Simulation summary

crystal & method & remark & result \\
\hline
one Au adatom at the A step of Rh(111), the step with a square microfacet & transition-state theory on PBEsol & the same calculation in r2SCAN+rVV10 missed its lab check on barriers & rate per path of descending the step by a hop (25 °C) 1e+07 s⁻¹; rate per path of descending the step by a hop (100 °C) 1.1e+08 s⁻¹; rate per path of descending the step by a hop (250 °C) 1.5e+09 s⁻¹; rate per path of descending the step by a hop (400 °C) 6.7e+09 s⁻¹ \\
one Bi adatom at the A step of Os(0001), the step with a square microfacet & transition-state theory on r2SCAN+rVV10 & this method missed its lab check on barriers; only a scale, as the barrier is under 3 kT & rate per path of descending the step by a hop (400 °C) 6.9e+10 s⁻¹ \\